At the r2SCAN level, a Ga atom (neighbours O at 1.82, 1.83, 1.86 and 1.88 Å; nearest metal Ga at 2.82 Å; 1.96 Å from the defect) at an O vacancy (charge +2; the missing O was bonded to 3 Ga; nearest metals Ga at 2.0 Å, Ga at 2.1 Å, Ga at 2.7 Å, Ga at 2.7 Å and Zn at 3.2 Å) in amorphous oxide of Ga and Zn in the atomic ratio 5:1 (remark: such values missed their lab check; a learned potential made the glass) shows a quadrupole coupling C_Q of ⁷¹Ga of -20.5 MHz and a field-gradient asymmetry η of 0.76. At the HSE06 on r2SCAN geometries level, a Ga atom (bonded to 5 O; to 4 O without the defect; 3.91 Å from the defect) at interstitial H (charge -1; as a hydroxyl; nearest metals Ga at 2.5 Å, In at 2.7 Å, Ga at 2.7 Å, Ga at 2.9 Å and Ga at 2.9 Å) in amorphous oxide of In and Ga in the atomic ratio 1:5 (remark: such values missed their lab check; a learned potential made the glass; metals trap two of the electrons, and in HSE06 such forms are almost never as stable as charge +1; the sign means little, as η is near 1) shows a quadrupole coupling C_Q of ⁷¹Ga of -18.5 MHz. At the LAK on r2SCAN geometries level, a Ga atom (with a share of the trapped electrons; neighbours O at 1.87, 1.90 and 1.92 Å; nearest metal Zn at 2.32 Å; 4.51 Å from the defect) at interstitial H (charge -1; as a hydroxyl; nearest metals Zn at 2.3 Å, Zn at 2.4 Å, Ga at 2.6 Å, Zn at 2.9 Å and Ga at 2.9 Å) in amorphous oxide of Ga and Zn in the atomic ratio 1:1 (remark: such values missed their lab check; a learned potential made the glass; metals trap two of the electrons; includes a lasting rearrangement of the glass) shows a quadrupole coupling C_Q of ⁷¹Ga of -26.4 MHz and a field-gradient asymmetry η of 0.48. At the r2SCAN level, a Ga atom (bonded to 4 O at 1.80 to 1.93 Å) (the lower in coupling of 2 such) in amorphous Ga-Zn oxide (Ga:Zn = 2:1) (defect-free, quenched sample 5) (remark: such values missed their lab check; a learned potential made the glass) shows a quadrupole coupling C_Q of ⁷¹Ga of -19.0 MHz and a field-gradient asymmetry η of 0.62. According to LAK on r2SCAN geometries, a Ga atom (with a share of the trapped electrons; neighbours O at 1.83, 1.84 and 1.92 Å; nearest metal In at 2.54 Å; 3.7 Å from the defect) at interstitial H (charge -1; as a hydroxyl; nearest metals Ga at 2.4 Å, Ga at 2.4 Å, Ga at 2.5 Å, In at 2.6 Å and Ga at 3.1 Å) in amorphous oxide of In and Ga in the atomic ratio 1:2 (remark: such values missed their lab check; a learned potential made the glass; metals trap two of the electrons, and in HSE06 such forms are almost never as stable as charge +1; includes a lasting rearrangement of the glass) has a quadrupole coupling C_Q of ⁷¹Ga of -13.6 MHz and a field-gradient asymmetry η of 0.77. At the HSE06 on r2SCAN geometries level, a Ga atom (bonded to 4 O; 2.90 Å from the defect) at an O vacancy with one H 2.9 Å away (charge -1; as H on metal; the missing O was bonded to 1 In and 2 Ga; the metals nearest to the vacant site are Ga at 1.4 Å, Ga at 1.6 Å, In at 2.2 Å, Ga at 2.8 Å and Ga at 3.5 Å) in a-InGaZnO (In:Ga:Zn = 2:3:1) (remark: such values missed their lab check; a learned potential made the glass; metals trap two of the electrons, and in HSE06 such forms are almost never as stable as charge +1) shows a quadrupole coupling C_Q of ⁷¹Ga of -18.4 MHz. At the LAK on r2SCAN geometries level, a Ga atom (bonded to 4 O; 3.91 Å from the defect) at an O vacancy (charge 0; the missing O was bonded to 1 In and 2 Ga; nearest metals In at 1.2 Å, Ga at 1.6 Å, Ga at 3.2 Å, Ga at 3.3 Å and Ga at 3.4 Å) in a-InGaZnO (In:Ga:Zn = 1:4:1) (remark: such values missed their lab check; a learned potential made the glass; includes a lasting rearrangement of the glass) shows a quadrupole coupling C_Q of ⁷¹Ga of -18.5 MHz. According to HSE06 on r2SCAN geometries, a Ga atom (bonded to 4 O; 3.90 Å from the defect) at an O vacancy (charge 0; the missing O was bonded to 3 Ga; nearest metals Ga at 1.6 Å, Ga at 1.7 Å, Ga at 1.8 Å, Ga at 3.2 Å and Ga at 3.4 Å) in amorphous Ga₂O₃ (remark: such values missed their lab check; a learned potential made the glass) has a quadrupole coupling C_Q of ⁷¹Ga of -20.0 MHz. At the r2SCAN level, a Ga atom (bonded to 4 O at 1.82 to 1.85 Å) (the lower in coupling of 2 such) in amorphous In-Ga-Zn oxide (In:Ga:Zn = 1:2:1) (defect-free, quenched sample 6) (remark: such values missed their lab check; a learned potential made the glass) shows a quadrupole coupling C_Q of ⁷¹Ga of 11.0 MHz and a field-gradient asymmetry η of 0.45. According to HSE06 on r2SCAN geometries, a Ga atom (neighbours O at 1.81, 1.88, 2.14 and 2.14 Å; H at 1.65 Å; nearest metal Zn at 2.94 Å; 1.65 Å from the defect) at an O vacancy holding one H (charge +1; as H on metal; the missing O was bonded to 2 In, 1 Ga and 1 Zn; nearest metals Ga at 1.7 Å, In at 2.2 Å, In at 2.5 Å, Zn at 2.5 Å and Ga at 3.2 Å) in amorphous In-Ga-Zn oxide (In:Ga:Zn = 2:1:3) (remark: such values missed their lab check; a learned potential made the glass) has a quadrupole coupling C_Q of ⁷¹Ga of -28.6 MHz and a field-gradient asymmetry η of 0.62. At the HSE06 on r2SCAN geometries level, a Ga atom (neighbours O at 1.84, 1.86 and 1.89 Å; H at 1.56 Å; nearest metal Zn at 2.77 Å; 1.56 Å from the defect) at an O vacancy with one H 3.8 Å away (charge -1; as H on metal; the missing O was bonded to 2 Ga and 1 Zn; the metals nearest to the vacant site are Zn at 1.7 Å, Ga at 1.8 Å, Zn at 2.1 Å, Zn at 2.4 Å and Zn at 2.8 Å) in amorphous oxide of Ga and Zn in the atomic ratio 1:2 (remark: such values missed their lab check; a learned potential made the glass; metals trap two of the electrons, and in HSE06 such forms are almost never as stable as charge +1; the sign means little, as η is near 1) shows a quadrupole coupling C_Q of ⁷¹Ga of 25.7 MHz and a field-gradient asymmetry η of 0.89. At the HSE06 on r2SCAN geometries level, a Ga atom (bonded to 4 O at 1.82 to 1.87 Å) (the higher in coupling of 2 such) in a-InGaZnO (In:Ga:Zn = 3:2:1) (defect-free, quenched sample 4) (remark: such values missed their lab check; a learned potential made the glass) shows a quadrupole coupling C_Q of ⁷¹Ga of 17.3 MHz. At the r2SCAN level, a Ga atom (bonded to 4 O; 3.71 Å from the defect) at an O vacancy holding one H (charge +1; as H on metal; the missing O was bonded to 1 In, 1 Ga and 1 Zn; nearest metals Ga at 1.9 Å, Zn at 1.9 Å, In at 2.2 Å, Ga at 3.5 Å and Ga at 3.5 Å) in amorphous InGaZnO4 (cooled at 3 K/ps) (remark: such values missed their lab check; a learned potential made the glass) shows a quadrupole coupling C_Q of ⁷¹Ga of -24.8 MHz and a field-gradient asymmetry η of 0.66. According to r2SCAN, a Ga atom (bonded to 4 O; 2.47 Å from the defect) at an O vacancy (charge +2; the missing O was bonded to 3 In and 1 Ga; nearest metals In at 2.4 Å, Ga at 2.5 Å, In at 2.5 Å, In at 2.6 Å and Ga at 3.3 Å) in amorphous oxide of In and Ga in the atomic ratio 2:1 (remark: such values missed their lab check; a learned potential made the glass; includes a lasting rearrangement of the glass; the sign means little, as η is near 1) has a quadrupole coupling C_Q of ⁷¹Ga of 14.8 MHz and a field-gradient asymmetry η of 0.96. At the r2SCAN level, a Ga atom (with a share of the trapped electrons; neighbours O at 1.91, 1.92 and 1.96 Å; nearest metal Zn at 2.49 Å; 1.54 Å from the defect) at an O vacancy with one H 2.9 Å away (charge -1; as H on metal; the missing O was bonded to 1 Ga and 2 Zn; the metals nearest to the vacant site are Ga at 1.5 Å, Zn at 1.7 Å, Zn at 1.8 Å, Zn at 2.7 Å and Ga at 3.3 Å) in amorphous In-Ga-Zn oxide (In:Ga:Zn = 1:3:6) (remark: such values missed their lab check; a learned potential made the glass; metals trap two of the electrons, and in HSE06 such forms are almost never as stable as charge +1) shows a quadrupole coupling C_Q of ⁷¹Ga of -22.8 MHz and a field-gradient asymmetry η of 0.39. At the r2SCAN level, a Ga atom (bonded to 4 O at 1.81 to 1.86 Å) in amorphous In-Ga oxide (In:Ga = 1:1) (defect-free, quenched sample 6) (remark: such values missed their lab check; a learned potential made the glass) shows a quadrupole coupling C_Q of ⁷¹Ga of 15.2 MHz and a field-gradient asymmetry η of 0.82. According to LAK on r2SCAN geometries, a Ga atom (bonded to 5 O; 3.31 Å from the defect) at interstitial H (charge +1; as a hydroxyl; nearest metals Ga at 2.4 Å, Ga at 2.5 Å, Ga at 2.5 Å, Zn at 2.6 Å and In at 3.1 Å) in a-InGaZnO (In:Ga:Zn = 1:3:2) (remark: such values missed their lab check; a learned potential made the glass) has a quadrupole coupling C_Q of ⁷¹Ga of 9.4 MHz. At the HSE06 on r2SCAN geometries level, a Ga atom (bonded to 4 O at 1.85 to 1.90 Å) in a-InGaZnO (In:Ga:Zn = 1:1:4) (defect-free, quenched sample 5) (remark: such values missed their lab check; a learned potential made the glass; the sign means little, as η is near 1) shows a quadrupole coupling C_Q of ⁷¹Ga of -10.9 MHz.